With rev-vdW-DF2, we obtain for the elementary step SiHF* + * → SiH* + F* on Ir(111) a TS F···Si distance (bond cleavage) of 2.48 Å, an imaginary frequency of the transition state (magnitude, rigid slab) of 166 1/cm, a net atomic Bader charges summed over the adsorbate in the transition state of 0.62 e and a ZPE correction to E_a,fwd of -0.04 eV.
With r2SCAN+rVV10, we obtain for single W atom on suspended 1H-MoS2 monolayer with a 21.8° 5-7 tilt grain boundary having S-S bonds (where it lands) a W Bader charge of 1.31 e, a r_min(W–S) of 2.34 Å and a r_min(W–Mo) of 2.56 Å.
With HSE06 on r2SCAN geometries, we obtain for an In atom (neighbours O at 2.10, 2.12, 2.12, 2.17 and 2.18 Å; nearest metal Ga at 3.26 Å; 2.5 Å from the defect) at interstitial H (charge +1; as a hydroxyl; nearest metals Ga at 2.4 Å, Ga at 2.5 Å, In at 2.5 Å, In at 2.6 Å and Zn at 3.3 Å) in amorphous InGaZnO4 (remark: such values missed their lab check, which had only other elements; a learned potential made the glass) a QCC C_Q for In-115 of 279 MHz and an EFG tensor asymmetry of 0.07.
With r2SCAN+rVV10, we obtain for bixbyite-type Y2O3(111) prehydroxylated with 3.1 OH/nm² in bridge sites, after uptake of 0.5 HF/nm² (1.94 nm² cell) a highest occupied energy level in the top half of the slab with respect to vacuum of -5.22 eV and a LUMO level of the upper half of the slab relative to vacuum of -1.03 eV.
Calculations on the gas-phase reaction AlH2(N(CH3)2) → AlH2(CH3NCH2) + H with optB88-vdW//PBE0-D3(BJ) (remark: not checked against measurements) yield a 298 K enthalpy of reaction of 363.7 kJ/mol.
Calculations on a C atom (bonded to 3 H and C; one of 2 alike) of intact adsorbed acetone on unpassivated silicon (100) in the p(2×2) tilted-dimer structure (coverage 0.85 per nm²) with r2SCAN+rVV10 yield a carbon–hydrogen bond length of 1.09 Å, an internuclear distance of the carbon-carbon bond of 1.51 Å and a height along the surface normal, measured from the adsorbate-free slab's topmost heavy atom of 2.3 Å.
With optB88-vdW//r2SCAN+rVV10, we obtain for the reaction Hf(NMe2)4 → C8H23HfN4* + H* (by C-H scission; Hf(NMe2)4 = tetrakis(dimethylamido)hafnium) at a full inhibitor layer of butylphosphonic acid (bound by BuPO3H2 → PC4H10O3* + H*; 3.8 per nm²) on clean C54-TiSi2(001) (1.57 nm² cell) (remark: not checked against measurements; an unconfirmed saddle; the slab has a lower form) a ΔE_TS (vs. separated reactants) of 0.50 eV, an activation energy from the adsorbed state of 1.64 eV and a change in transition-state energy due to the inhibitor (inhibited − uninhibited, most favorable site on each) of 2.81 eV.
Calculations on Al(CH3)2Cp adsorbed on Al/Sc-terminated Al3Sc(111) with detailed balance with unit sticking on r2SCAN+rVV10//rev-vdW-DF2 (remark: the same calculation in rev-vdW-DF2 missed its lab check on binding energies) yield a lg(k_des/s⁻¹) at T = 200 °C of 3.7, a lg(k_des/s⁻¹) at T = 300 °C of 6.2 and a lg(k_des/s⁻¹) at T = 400 °C of 8.0.
With HSE06, we obtain for orthorhombic ZrMoSi (Pnma, No. 62) (r2SCAN structure, axes b < a < c) an average Fermi velocity of 4.81 ×10⁵ m/s.
Calculations on the reaction GeCl2(PH3)(g) + e⁻ → GeCl(PH3)⁺(g) + Cl(g) + 2e⁻ with r2SCAN-D4//ωB97X-D3(BJ) (remark: not checked against measurements) yield a thermodynamic threshold energy at 0 K of 10.61 eV.
With r2SCAN+rVV10, we obtain for near-interface V_O, amorphous HfO2 on 1L WSe2 (2.0 Å into the amorphous HfO2 from interface 1) (remark: one site in one model; one charge is only metastable; the defect moves or rebonds away from this site; includes a wider rearrangement of the stack; a lower structure may be missing; the same calculation in HSE06 missed its lab check) a thermodynamic charge transition level ε(+2/+1) relative to the valence band maximum of monolayer WSe2 of 1.64 eV and a thermodynamic charge transition level ε(+2/0) relative to the valence band maximum of monolayer WSe2 of 1.52 eV.
With HSE06 on r2SCAN geometries, we obtain for a Ga atom (bonded to 4 O; 3.79 Å from the defect) at interstitial H (charge -1; as H on metal; nearest metals In at 1.8 Å, In at 2.6 Å, In at 3.2 Å, In at 3.4 Å and Ga at 3.4 Å) in amorphous In-Ga-Zn oxide (In:Ga:Zn = 1:2:1) (remark: such values missed their lab check; a learned potential made the glass; usually not the lowest form at this charge; the sign means little, as η is near 1) a C_Q(⁷¹Ga) of -6.4 MHz.
With r2SCAN+rVV10, we obtain for the reaction Si-O + HCl → Si-Cl + H-O of one molecule with one Si-O bond in H-free amorphous silicon oxycarbide with 9 at.% C (Si42C10O64 model) (at one 1.63 Å bond picked as typical, with the attacked Si bonded to 4 O, and the leaving O to 2 Si at an angle of 134° to the bond, at the transition state) (remark: the glass is a bond-switching model; the attacked bond doesn't fully break) an interatomic distance from the attacked Si center to the leaving-group O of 1.84 Å, a d(Si–Cl) between the attacked atom and the Cl from the molecule of 2.37 Å, a distance d(Cl–H) between the molecule's Cl and the H being transferred of 2.07 Å and an internuclear distance r from the migrating H to the leaving-group O of 1.00 Å.
With PBEsol on rescaled r2SCAN geometries, we obtain for an added carbon atom in amorphous Ta36Si14N50 (in one cell, at the highest saddle of the easiest endless path, with nearby atoms Si 1.84, Ta 2.03, Ta 2.11, Ta 2.37 Å away, without zero-point energy) (remark: not checked against measurements; for H in metallic glasses such barriers are mostly above the measured ones; a learned potential made the glass) an activation energy of permeation (per atom, from diamond) of 2.71 eV and an E_a,diff of 2.86 eV.
With PBEsol + Boltzmann transport with a constant mean free path, we obtain for cubic BiPdTe (P213, No. 198) (r2SCAN structure) (remark: the same calculation in r2SCAN missed its lab check; without dispersion, so weakly bound layers or chains may lie too far apart; the mean Hall coefficient's sign depends on the scattering that is assumed) an ordinary Hall coefficient for ω_cτ ≪ 1 at 295 K (R_H < 0 for electrons) of 1.14 ×10⁻¹⁰ m³/C.
With LAK on r2SCAN geometries, we obtain for an In atom (with a share of the trapped electrons; neighbours O at 2.09, 2.18, 2.24 and 2.36 Å; nearest metal In at 2.98 Å; 1.72 Å from the defect) at an O vacancy (charge 0; the missing O was bonded to 3 In; nearest metals In at 1.7 Å, In at 1.9 Å, In at 2.6 Å, Ga at 3.4 Å and Ga at 3.5 Å) in amorphous indium-gallium oxide (1:1 In:Ga) (remark: such values missed their lab check, which had only other elements; a learned potential made the glass) a QCC C_Q for In-115 of 302 MHz and an EFG tensor asymmetry of 0.35.
Calculations on the reaction CH3C(CH)CH2* → CH3C(CH)CH* + H* on Al/Ir-terminated IrAl(110) with harmonic transition-state theory on rev-vdW-DF2 (remark: this method missed its lab check on barriers) yield a log10(k_f/s⁻¹) at 200 °C of 10.3, a log10(k_f/s⁻¹) at 300 °C of 10.9, a log10(k_f/s⁻¹) at 400 °C of 11.4 and a log₁₀(k_−1/s⁻¹), reverse step, per site with θ = 1 for each reacting adsorbate, T = 300 °C of 6.4.
Calculations on amorphous Si3N4 with 4.3 NH2 and 4.3 NH per nm², with adsorbed XeF2 (coverage 0.86 per nm², reacted: split into Xe (unbound) and 2 × F (on Si), 2 Xe-F bonds opened) with ωB97M-V//r2SCAN+rVV10 (remark: not checked against measurements; one small patch, and a learned potential made the glass; the surface is metastable, as it has a lower form; other products may be lower) yield a reactive chemisorption energy, gas-phase reference (negative = exothermic) of -5.52 eV.
Calculations on a shorted capacitor of wurtzite Al0.67Sc0.33N (0001) between Al(111) electrodes (12 cation planes thick, ordered alloy with zigzag chains of the rarer cation, fcc Al strained to fit the film, abrupt single-domain model, at the interface that the polarization points toward) with r2SCAN+rVV10 (remark: not checked against measurements; an electrode reconstructed) yield a surface density of atomic contacts between the film's aluminum and the electrode's aluminum of 3.6 per nm², a length of the closest film–electrode Al···Al contact of 2.73 Å, a d_avg for Al_film–Al_electrode contacts of 2.73 Å, a 2D density of Sc(film)···Al(electrode) close contacts of 10.9 per nm², a closest Sc(film)···Al(electrode) contact of 3.06 Å and a mean interfacial bond length between film Sc and electrode Al of 3.13 Å.
With HISS, we obtain for O vacancy with 2 added Cl atoms near the amorphous HfO2/amorphous In2O3 interface (0.6 Å into the amorphous In2O3 from interface 1) (remark: one site in one model; includes a wider rearrangement of the stack; the same calculation in HSE06 missed its lab check) an E_t − E_v (+2/0), a-In2O3 of 1.62 eV.
With HSE06, we obtain for vanadium (V, which isn't a vacancy) on Si's site in α-quartz SiO2 (P3221) (net spin 1 μB at charge 0 and 2 μB at charge -1) (remark: such values missed their lab check) an energy released on relaxing charge state 0 from the equilibrium geometry of charge state -1 to its own of 1.29 eV, a S_HR in charge state 0, from the geometry of charge state -1 of 23, an effective phonon energy ħΩ in charge state 0, along the 0/-1 configuration coordinate of 47 meV, an energy released on relaxing charge state -1 from the equilibrium geometry of charge state 0 to its own of 1.31 eV, a S_HR in charge state -1, from the geometry of charge state 0 of 25 and an effective phonon energy ħΩ in charge state -1, along the 0/-1 configuration coordinate of 44 meV.
With r2SCAN+rVV10//rev-vdW-DF2, we obtain for the (100) surface of TiSi (Pnma) (outer planes as cut: Si/Si/Ti/Ti at depths of 0.0/0.6/1.4/2.4 Å, axes: 6.5 × 3.6 × 5.0 Å) (remark: not checked against measurements) a γ_surf (at mid-range chemical potentials) of 2.40 J/m2.
Calculations on hexagonal YAuIn (P-62m, No. 189) (r2SCAN structure) with LAK + Boltzmann transport with a constant mean free path (remark: the same calculation in r2SCAN missed its lab check; so anisotropic that a polycrystal's value can lie far from the mean) yield a low-field Hall coefficient R_0 for H ∥ a at T = 295 K of 3.26 ×10⁻¹⁰ m³/C, an initial slope dρ_H/dB of the ordinary Hall resistivity at 295 K for B ∥ c (negative if electron-like) of 49.0 ×10⁻¹⁰ m³/C and an orientationally averaged weak-field ordinary Hall coefficient at 295 K of 18.5 ×10⁻¹⁰ m³/C.
With RPBE-D3//r2SCAN+rVV10, we obtain for SiH2Cl2 on the rutile SnO2 (110) surface, bare (coverage 0.78 per nm², intact) (remark: not checked against measurements; depends on the slab's thickness; at best metastable, as a reacted form is lower in r2SCAN+rVV10) an adsorption energy (negative if bound) of -0.73 eV.